First-principles data

hcp hafnium metal was studied in r²SCAN, where its average volume of hafnium atoms by Bader partitioning equals 22.3 Å³.